Q: What does revPBE give for rock-salt AgF (Fm-3m) (+1.2% uniaxial strain along [001])?
A: The average vF is 2.167 10⁵ m/s.

Task: estimate the rVV10 result for L11 CuNi.
Answer: average vF 3.523 10⁵ m/s and maximum local spin moment 0.000 μB

Task: estimate the DFT-PBE result for orthorhombic La₂ScTa (Pmm2) (remark: doubtful).
Answer: average vF 2.425 10⁵ m/s

Q: What does DFT-PBEsol give for tetragonal TeSe₃ (P4/mmm)?
A: The average vF is 12.64 10⁵ m/s.

Q: What does DFT-PBEsol give for L10 AuCu (P4/mmm) (remark: doubtful)?
A: The average vF is 9.611 10⁵ m/s.

Task: estimate the DFT-PBE result for Sn2GePb (R3m) (remark: doubtful).
Answer: average vF 6.140 10⁵ m/s

Task: estimate the SCAN result for rhombohedral PbSiAs₂ (R3m) (remark: doubtful).
Answer: average vF 6.998 10⁵ m/s

Task: estimate the DFT-PBE result for hexagonal ordered Hf₀.₅Zr₀.₅N (P-6m2) (biaxially strained by +1.6% in the (0001) plane, cell otherwise fixed) (remark: doubtful).
Answer: average vF 4.695 10⁵ m/s

Q: What does DFT-PBE give for Co2OS (P-6m2) (at 2.5 GPa)?
A: The average vF is 1.875 10⁵ m/s.

Task: estimate the DFT-PBEsol result for cubic LiAu (Pm-3m) (constrained to the LiHg lattice) (remark: doubtful).
Answer: average vF 10.86 10⁵ m/s

Task: estimate the WC result for trigonal MoSiC₂ (P3m1).
Answer: average vF 3.419 10⁵ m/s

Q: What does DFT (LDA) give for tetragonal CdSiBi₂ (P-4m2) (remark: doubtful)?
A: The average vF is 5.913 10⁵ m/s.